Simulation summary

r2SCAN gives tetragonal CaRu<sub>4</sub>Sn<sub>6</sub> in I-42m a mean Bader charge on calcium atoms of 1.42 e, a mean Bader charge on ruthenium atoms of -0.78 e and a mean Bader charge on tin atoms of 0.28 e. r2SCAN predicts that tetragonal Sr<sub>2</sub>Cu<sub>2</sub>TeSeF<sub>2</sub> in P4mm has a mean Bader charge on strontium atoms of 1.61 e, a mean Bader charge on copper atoms of 0.28 e, a mean Bader charge on tellurium atoms of -0.96 e, a mean Bader charge on selenium atoms of -1.08 e and a mean Bader charge on fluorine atoms of -0.87 e. r2SCAN gives trigonal Rb<sub>3</sub>Ag(SeO<sub>4</sub>)<sub>2</sub> in P-3m1 a mean Bader charge on rubidium atoms of 0.89 e, a mean Bader charge on silver atoms of 0.81 e, a mean Bader charge on selenium atoms of 2.91 e and a mean Bader charge on oxygen atoms of -1.16 e. r2SCAN predicts that hexagonal Hf<sub>4</sub>SnC<sub>2</sub>S in P-6m2 has a mean Bader charge on hafnium atoms of 1.74 e, a mean Bader charge on tin atoms of -0.99 e, a mean Bader charge on carbon atoms of -2.28 e and a mean Bader charge on sulfur atoms of -1.43 e. r2SCAN predicts that orthorhombic Sr<sub>2</sub>PtO<sub>4</sub> in Cmce has a mean Bader charge on strontium atoms of 1.60 e, a mean Bader charge on platinum atoms of 1.54 e and a mean Bader charge on oxygen atoms of -1.18 e. r2SCAN predicts that YZr2Zn3 in P4/mmm has a mean Bader charge on yttrium atoms of 1.42 e, a mean Bader charge on zirconium atoms of 1.09 e and a mean Bader charge on zinc atoms of -1.20 e. r²SCAN+rVV10 predicts that C8H16CuN2O5 in Pmmn has a mean Bader charge on nitrogen atoms of -1.04 e, a mean Bader charge on hydrogen atoms of 0.13 e, a mean Bader charge on copper atoms of 1.16 e, a mean Bader charge on carbon atoms of 0.65 e and a mean Bader charge on oxygen atoms of -1.26 e. r²SCAN+rVV10 predicts that monoclinic TlSmP<sub>2</sub>Se<sub>6</sub> in P2<sub>1</sub> has a mean Bader charge on thallium atoms of 0.61 e, a mean Bader charge on samarium atoms of 1.88 e, a mean Bader charge on phosphorus atoms of 0.42 e and a mean Bader charge on selenium atoms of -0.55 e. r2SCAN predicts that monoclinic Pt<sub>3</sub>In<sub>2</sub>Sn<sub>2</sub> in C2/m has a mean Bader charge on platinum atoms of -0.94 e, a mean Bader charge on indium atoms of 0.76 e and a mean Bader charge on tin atoms of 0.65 e. r2SCAN predicts that Ni5AuSe8 in F-43m has a mean Bader charge on nickel atoms of 0.53 e, a mean Bader charge on gold atoms of 0.03 e and a mean Bader charge on selenium atoms of -0.33 e. r²SCAN+U gives monoclinic WSi<sub>2</sub>O<sub>6</sub> in C2/c a mean Bader charge on tungsten atoms of 2.58 e, a mean Bader charge on silicon atoms of 3.35 e and a mean Bader charge on oxygen atoms of -1.55 e. r2SCAN predicts that Zn2CrN3 in Cmc21 has a mean Bader charge on zinc atoms of 1.16 e, a mean Bader charge on chromium atoms of 1.79 e and a mean Bader charge on nitrogen atoms of -1.37 e.